First-principles data

* trigonal CaMg2Bi2 [P-3m1], +1% biaxial strain in the (0001) plane: WC electron effective mass m* 0.04 m_0
* In2O3 [P3121], -1% biaxial strain in the (11-20) plane: DFT (r2SCAN) electron effective mass m* 0.15 m_0; vs measured: unstrained In2O3 (cubic, Ia-3): electron mass = 0.3 m_e
* trigonal SnGeSi2O8 [P3], at 4 GPa: LAK electron effective mass m* 0.54 m_0
* trigonal TiGeSi2O8 [P3m1]: DFT-PBEsol electron effective mass m* 4.25 m_0
* α-GeS, +2% uniaxial strain along [001]: GLLB-SC (remark: doubtful) electron effective mass m* 0.47 m_0
* cubic Mg3ZnO4 [Pm-3m]: WC electron effective mass m* 0.28 m_0
* tetragonal CaSrSn2O6 [P4/mmm], at 6 GPa: TPSS electron effective mass m* 0.24 m_0
* rhombohedral InGaAl2O6 [R3]: DFT-PBE electron effective mass m* 0.28 m_0
* tetragonal RuIn3 [P42/mnm], +3.6% biaxial strain in the (001) plane, other dimensions held: DFT-PBEsol (remark: doubtful: the gap is so narrow that the bands may be inverted) electron effective mass m* 1.60 m_0
* trigonal MoSSe [P3m1], -0.75% biaxial strain in the (0001) plane: PBE+D3(BJ) electron effective mass m* 0.54 m_0
* monoclinic Ga3P2As [Cc], -1% biaxial strain in the (001) plane: DFT-PBEsol (remark: doubtful) electron effective mass m* 0.25 m_0
* monoclinic ZrGeSiO6 [P2]: DFT-PBEsol electron effective mass m* 0.78 m_0
* tetragonal SnSi2C3 [I-4m2], +2.4% biaxial strain in the (001) plane: DFT-PBEsol electron effective mass m* 0.29 m_0
* Sr2ZrHfO6 [Fm-3m]: DFT-PBEsol electron effective mass m* 0.48 m_0
* ZnGa2S2Se2 [Cmm2]: DFT (LDA) electron effective mass m* 0.18 m_0
* cubic Cs2CdPbBr6 [Fm-3m], +2% biaxial strain in the (001) plane: LAK electron effective mass m* 0.30 m_0